Simulation summary

At the PBEsol level, SnSi3C4 (P-43m) (-1.6% uniaxial strain along [111]) shows a volume of 12 Å³/atom.

At the PBEsol level, ScAlO3 (R-3) (at 4.5 GPa) (remark: doubtful) shows a hole mass (harmonic mean over directions) of 1.950 m_e.